formula, symmetry, system, theory, ionization energy [eV]
monoclinic Cu2In2Te3S, "C2, no. 5", "(20-1) facet, terminated by Te over In, Te and In, from the bulk band edges", DFT-HSE06, 5.2
lanarkite (Pb2O(SO4)), -, "(001) facet, terminated by O over S, from the bulk band edges", DFT-HSE06, 7.9
hexagonal Pb5(PO4)3Cl, "P63/m, no. 176", "(10-10) facet, terminated by Pb over O, from the bulk band edges", DFT-r2SCAN, 6.3
monoclinic Na4P4O8N4H4·2H2O, "C2/c, no. 15", "(10-1) facet, terminated by H over H, NaO and O, from the bulk band edges", DFT-HSE06, 7.0